Computed values

HSE06@PBE gives the ZnSeO4 (001) surface (#13) (4.8 Å slab) (remark: doubtful: the cells may differ in a second way, such as a distortion that only some of them made, so their differences needn't come from the stated change) a computed VBM–CBM gap of 4.9 eV. r2SCAN predicts that SiO2 (#181) has a computed VBM–CBM gap of 6.2 eV. Experimentally, SiO2 (phase not stated) has a band gap of 8.8 eV (approximate value). PBE gives the RhNiAs (100) surface (#129) (8.9 Å slab) a computed VBM–CBM gap of 0.0 eV. RPBE gives the (001) surface of RuCoAl2 (P21) (9.3 Å film) a computed VBM–CBM gap of 0.0 eV.